DFT results

According to DFT (r2SCAN), Ba2CdIrO6 in Fm-3m has a magnetic moment of 0.00 μB/atom.
According to DFT (r2SCAN), BaSr3Zn in C2/m has a magnetic moment of 0.17 μB/atom.
At the r2SCAN+U level, Mg3Ni3MnO8 in R-3m shows a magnetic moment of 0.20 μB/atom.
According to r2SCAN+rVV10, PbIn2NpCl8 in P2/m has a magnetic moment of 0.25 μB/atom.
At the DFT (r2SCAN) level, Sc4Sb3 in I-43d shows a magnetic moment of 0.42 μB/atom.
According to r2SCAN+rVV10, K4Sc3UTe8 in R-3m has a magnetic moment of 0.19 μB/atom.
According to r2SCAN+U, Fe3Si2O8 in P21/c has a magnetic moment of 0.00 μB/atom.
According to r2SCAN+U, Rb4LiNp3O12 in I4/mmm has a magnetic moment of 0.00 μB/atom.
At the DFT (r2SCAN) level, LiCu3MnTe4 in P-43m shows a magnetic moment of 0.34 μB/atom.
According to r2SCAN+rVV10, half-Heusler GdPdBi has a magnetic moment of 0.00 μB/atom.
According to r2SCAN+U, Ba2Cu3O4Br2 in I4/mmm has a magnetic moment of 0.09 μB/atom.
At the DFT (r2SCAN) level, La5Cu in P4/mmm shows a magnetic moment of 0.00 μB/atom.
According to DFT (r2SCAN), Gd3NiAlS7 in P6_3 has a magnetic moment of 0.00 μB/atom.
At the DFT (r2SCAN) level, Y3Fe in Cmcm shows a magnetic moment of 0.00 μB/atom.
At the r2SCAN+rVV10 level, Ca3P in P2_1/m shows a magnetic moment of 0.00 μB/atom.
At the DFT (r2SCAN) level, TaNb2Mn in I4/mmm shows a magnetic moment of 0.00 μB/atom.
According to DFT (r2SCAN), V2CrRh5 in Pbam has a magnetic moment of 0.00 μB/atom.
According to DFT (r2SCAN), V in Fd-3m has a magnetic moment of 0.00 μB/atom.
According to r2SCAN+rVV10, TlMgNpCl6 in P-31c has a magnetic moment of 0.00 μB/atom.
According to DFT (r2SCAN), Mn7Co in Im-3m has a magnetic moment of 0.71 μB/atom.
At the r2SCAN+rVV10 level, Rb3Ce2YS6 in C2/m shows a magnetic moment of 0.17 μB/atom.
According to DFT (r2SCAN), Ba5Sn2As in I4/mcm has a magnetic moment of 0.12 μB/atom.
At the r2SCAN+rVV10 level, Li4Eu3Bi4 in Immm shows a magnetic moment of 1.88 μB/atom.
According to r2SCAN+U, SrCr(AsO4)2 in C2/m has a magnetic moment of 0.00 μB/atom.